[sX-LDA] Cu₂MnCl₄ (I4̄): m_e* = 0.36 m0
[GGA-PBEsol] Zn₃SeTe₂ (C222), (001) plane strained biaxially by +1.5%, remaining dimensions unchanged: m_e* = 0.06 m0